DFT results

crystal  space group  system  experiment  functional  remark  result
tetragonal MoZnAl$_{2}$  I4/mmm  -  -  DFT (PBEsol)  -  bulk modulus 152 GPa
tetragonal TiSi$_{2}$C$_{3}$  I-4m2  -0.75% uniaxial strain along [001]  -  r²SCAN0  -  calculated minimum direct band gap 2.585 eV
trigonal SrCoO$_{6}$Br  P312  -  -  HSE06 hybrid DFT  -  calculated energy band gap 3.4 eV
zinc-blende SiGe  F-43m  -  -  DFT (PBEsol)  -  direction-averaged lattice contribution to the thermal conductivity at 300 K 116.9 W/(m K); orientation-averaged phonon thermal conductivity at 300 K for isotopically pure material 162.1 W/(m K)
CaScLi2Ga2  P-3m1  -  -  DFT-LDA  -  DOS within ~0.2 eV of E$_{F}$ 0.627 states/eV per atom
tetragonal ordered Ba$_{0.5}$Sr$_{0.5}$Au  P4/mmm  -  -  r2SCAN meta-GGA  -  formation energy from the elements -0.8 eV atom⁻¹
chalcopyrite ZnSiP$_{2}$  I-42d  +1.5% biaxial strain in the (001) plane  -  SOGGA11  -  strain-induced change in total energy 2.671 meV atom⁻¹; mean in-plane stress σ$_{∥}$ (positive = tensile) 1.557 GPa
W2Ru2CN  Imm2  -  -  r2SCAN meta-GGA  -  DOS within ~0.2 eV of E$_{F}$ 0.605 states/eV per atom; orientationally averaged unscreened plasma frequency 3.477 eV; mean ρ$_{0}$ × λ over crystal directions 14.65 10⁻¹⁶ Ω m²
LaAuO2  R-3m  -  -  MACE-MPA-0 (machine-learned potential)  -  V/N 20 Å³ per atom
RaInO6I  P312  -  -  PET-MAD-S 1.6 (machine-learned potential)  -  V/N 17 Å³ per atom
orthorhombic FeB  Cmcm  +6.75% shear strain between [100] and [001]  -  HSE12s  doubtful  strain-induced change in total energy 16.57 meV atom⁻¹; tangential stress 8.721 GPa
cubic CrC  Fm-3m  -1.6% biaxial strain in the (110) plane  -  DFT (PBEsol)  -  lowest zone-center optical phonon frequency (negative if imaginary) 472.4 cm-1
tetragonal Li$_{2}$HgS$_{2}$  I4/mmm  -  -  r2SCAN meta-GGA  -  formation energy from the elements -0.9 eV atom⁻¹
hexagonal ZrSiO$_{4}$  P6$_{3}$mc  -  -  DFT (PBEsol)  -  calculated minimum direct band gap 5.024 eV
hexagonal Ni$_{4}$ZnAs$_{3}$  P-6m2  -  -  PBEsol+DMFT  -  largest paramagnetic-state d-shell local moment at long times 0.086 μ_B; highest instantaneous on-site magnetic moment of the d electrons 1.014 μ_B; quasiparticle mass enhancement 1.277
orthorhombic Sr$_{2}$MgAu  Amm2  -  -  LDA+SOC  -  calculated energy band gap 0.0 eV
BaSrTe2  R-3m  +3% uniaxial strain along [11-20], other dimensions held  -  PBEsol+D3  without LO-TO splitting  ω$_{max}$(Γ) 135 cm-1
TaPt2Cu  Pmmm  -  -  OFR2  -  V/N 15 Å³ per atom
tetragonal PdCd$_{2}$  I4/mcm  -  -  DFT (PBEsol)  doubtful  electrical resistivity at 300 K 11 micro-ohm cm
Mg5Y  Cmmm  +3.6% shear strain between [001] and [100]  -  DFT (PBEsol)  without LO-TO splitting  ω$_{max}$(Γ) 236 cm-1
Cu3PSe4  P-43m  +0.5% biaxial strain in the (001) plane  -  r2SCAN meta-GGA  without LO-TO splitting  ω$_{max}$(Γ) 318 cm-1
monoclinic LaBiO$_{4}$  C2/c  -  -  HSE06 hybrid DFT  without LO-TO splitting  ω$_{max}$(Γ) 652 cm-1
Hf2TiTaN  P4/mmm  -  -  rev-vdW-DF2  -  DOS within ~0.2 eV of E$_{F}$ 0.645 states/eV per atom
orthorhombic ordered In$_{0.25}$Ga$_{0.75}$As  Amm2  -  In0.25Ga0.75As (alloy, F-43m): band gap = 1.18 eV (film, strained on GaAs, optical measurement)  DFT (PBEsol)  -  calculated energy band gap 0.0 eV